Computed values

r²SCAN run on hafnium nickel silicide (HfNi₂Si₂) (space group I4/mmm, no. 139), Pb substitutional on Ni, dopant: Pb, 10% finished: length of lattice vector a = 3.764 angstrom, c = 9.882 angstrom, average distance from the impurity site to the 4 nearest atoms = 2.563 angstrom, volumetric strain based on volume per atom = 4.904 %
r²SCAN run on Ti3HfCN3 (space group Pm-3m), Sn substituting for Hf, 1 in 4 finished: length of lattice vector a = 4.347 angstrom, average distance from the impurity site to the 6 nearest atoms = 2.153 angstrom, volumetric strain based on volume per atom = 0.247 %
r²SCAN run on rubidium niobium chloride (Rb₂NbCl₆) (space group Fm3̄m, no. 225), Te substitutional on Cl, on 1 of 24 sublattice sites finished: length of lattice vector a = 10.16 angstrom, average distance from the dopant atom to the nearest neighboring atom = 2.554 angstrom, volumetric strain based on volume per atom = 2.864 %
r²SCAN run on ScZn2SbO6 (space group R3) finished: length of lattice vector a = 5.230 angstrom, c = 14.04 angstrom